Eu₅Mn₂Si₆ (#166) | PBE+U | formation energy from the elements: -0.1 eV/atom
AuCu3-type ThSn₃ | SevenNet-0 (machine-learned potential) | formation energy from the elements: -0.5 eV/atom
TaNbRu2 (P4/mmm) | revPBE | formation energy from the elements: -0.3 eV/atom
Mg₄CdZnAs₄ (#6) | vdW-DF-cx | formation energy from the elements: -0.5 eV/atom
ScGa₂AlO₆ (#146) | GGA-PBE | formation energy from the elements: -2.5 eV/atom
KScZr₂O₆ (#123) | r²SCAN (remark: doubtful: it includes the strain energy of another functional's geometry) | formation energy from the elements: -3.2 eV/atom
Pb₂TiNbO₆ (#123) | SevenNet-l3i5 (machine-learned potential) | formation energy from the elements: -2.1 eV/atom
BaSrZrTiO6 (Pmmm) | SevenNet-0 (machine-learned potential) | formation energy from the elements: -3.2 eV/atom
HfV₃O₈ (#10) | DFT-LDA | formation energy from the elements: -3.1 eV/atom
BiVTe₄ (#187) | PBE+D3(BJ) | formation energy from the elements: -0.1 eV/atom
Pb₂HfTiO₆ (#160) | GGA-PBEsol | formation energy from the elements: -2.6 eV/atom
InLiO (#123) | GGA-PBEsol (remark: doubtful: it includes the strain energy of another functional's geometry) | formation energy from the elements: -1.1 eV/atom
PtPd₂NiSi₄ (#6) | WC (remark: doubtful: it includes the strain energy of another functional's geometry) | formation energy from the elements: -0.6 eV/atom
CsNiAsO₄ (#33) | PBE+U | formation energy from the elements: -1.8 eV/atom
KScIrO₄ (#107) | GGA-PBEsol | formation energy from the elements: -1.7 eV/atom
Sr2FeSO6 (Fm-3m) | GGA-PBE (remark: doubtful: it includes the strain energy of another functional's geometry) | formation energy from the elements: -1.8 eV/atom